Simulation summary

According to HSE06 with spin-orbit coupling where it matters, averaged at 300 K, over all directions, tetragonal Sr6PbFe4O10Cl6 in P-4m2, no. 115 (carriers: holes) (remark: without spin-orbit coupling) has a HSE06 mean hole effective mass m_h* of 0.49 m0.
At the HSE06 with spin-orbit coupling where it matters, averaged at 300 K, over all directions level, orthorhombic RhSiSe in Pbca, no. 61 shows a HSE06 mean hole effective mass m_h* of 0.50 m0.
According to HSE06 with spin-orbit coupling where it matters, averaged at 300 K, over all directions, tetragonal Sr3Fe2O5Cl2 in I4/mmm, no. 139 (carriers: holes) (remark: without spin-orbit coupling) has a HSE06 mean hole effective mass m_h* of 1.00 m0.
At the HSE06 with spin-orbit coupling where it matters, averaged at 300 K level, C22H3 in P-1 (carriers: holes) shows a HSE06 mean hole effective mass m_h* of 0.18 m0.
According to HSE06 with spin-orbit coupling where it matters, averaged at 300 K, over all directions, trigonal beryllium rhenium oxide BeRe2O8 in P-3m1, no. 164 has a HSE06 mean hole effective mass m_h* of 3.28 m0.
According to HSE06 with spin-orbit coupling where it matters, averaged at 300 K, over all directions, LiGaN in P-3m1 has a HSE06 mean hole effective mass m_h* of 0.58 m0.
At the HSE06 with spin-orbit coupling where it matters, averaged at 300 K, over all directions level, InAlO2 in Fd-3m shows a HSE06 mean hole effective mass m_h* of 0.27 m0.
At the HSE06 with spin-orbit coupling where it matters, averaged at 300 K, over all directions level, orthorhombic barium magnesium cadmium arsenide BaMgCdAs2 in Cmme, no. 67 (carriers: both) shows a HSE06 mean hole effective mass m_h* of 0.27 m0.
At the HSE06 with spin-orbit coupling where it matters, averaged at 300 K, over all directions level, rhombohedral InGe3Te in R-3m, no. 166 (carriers: both) shows a HSE06 mean hole effective mass m_h* of 0.23 m0.
According to HSE06 with spin-orbit coupling where it matters, averaged at 300 K, CaCuO2 in P4/mmm (remark: without spin-orbit coupling) has a HSE06 mean hole effective mass m_h* of 0.63 m0.
At the HSE06 with spin-orbit coupling where it matters, averaged at 300 K, over all directions level, tetragonal LiGa3Sb2S2 in P-4m2, no. 115 (carriers: holes) shows a HSE06 mean hole effective mass m_h* of 0.28 m0.
According to HSE06 with spin-orbit coupling where it matters, averaged at 300 K, SrMg2As2 in P-3m1 has a HSE06 mean hole effective mass m_h* of 0.58 m0.
At the HSE06 with spin-orbit coupling where it matters, averaged at 300 K level, rhombohedral thallium oxide Tl2O in R-3m, no. 166 shows a HSE06 mean hole effective mass m_h* of 0.28 m0.
At the HSE06 with spin-orbit coupling where it matters, averaged at 300 K, over all directions level, LiSbO2 in C2/c shows a HSE06 mean hole effective mass m_h* of 2.39 m0.
At the HSE06 with spin-orbit coupling where it matters, averaged at 300 K, over all directions level, tetragonal NaLiCa4Sb2O2 in P4/mmm, no. 123 shows a HSE06 mean hole effective mass m_h* of 0.20 m0.
At the HSE06 with spin-orbit coupling where it matters, averaged at 300 K level, orthorhombic Zn4In2As3I5 in Pmm2, no. 25 (carriers: both) shows a HSE06 mean hole effective mass m_h* of 0.25 m0.
At the HSE06 with spin-orbit coupling where it matters, averaged at 300 K, over all directions level, orthorhombic lithium rhodium titanium oxide LiRhTiO4 in Imma, no. 74 shows a HSE06 mean hole effective mass m_h* of 1.86 m0.
At the HSE06 with spin-orbit coupling where it matters, averaged at 300 K level, tetragonal silver zinc indium sulfide AgZn2InS4 in I-4, no. 82 (carriers: holes) shows a HSE06 mean hole effective mass m_h* of 0.88 m0.
According to HSE06 with spin-orbit coupling where it matters, averaged at 300 K, over all directions, ZnIn2GeN4 in I-4 (carriers: holes) has a HSE06 mean hole effective mass m_h* of 0.94 m0.
According to HSE06 with spin-orbit coupling where it matters, averaged at 300 K, monoclinic ZrTeSe2 in P21/m, no. 11 (carriers: both) has a HSE06 mean hole effective mass m_h* of 0.39 m0.
At the HSE06 with spin-orbit coupling where it matters, averaged at 300 K level, rhombohedral titanium tin oxide TiSn3O6 in R3, no. 146 shows a HSE06 mean hole effective mass m_h* of 0.51 m0.
At the HSE06 with spin-orbit coupling where it matters, averaged at 300 K level, monoclinic Sr4Ti5Si4O22 in C2/m, no. 12 shows a HSE06 mean hole effective mass m_h* of 6.36 m0.
According to HSE06 with spin-orbit coupling where it matters, averaged at 300 K, over all directions, trigonal indium sulfide InS in P31m, no. 157 (carriers: holes) has a HSE06 mean hole effective mass m_h* of 1.07 m0.
At the HSE06 with spin-orbit coupling where it matters, averaged at 300 K, over all directions level, monoclinic ZrNbVWO10 in P2, no. 3 (carriers: holes) shows a HSE06 mean hole effective mass m_h* of 0.77 m0.